DFT results

Task: estimate the LDA (VWN) result for a sheet of Bi2SeTe2.
Answer: theoretical smallest direct gap 1.103 eV